DFT results

When RbAlF4 (Pmmn) is calculated with DFT (r2SCAN), the formation energy is -3.65 eV per atom.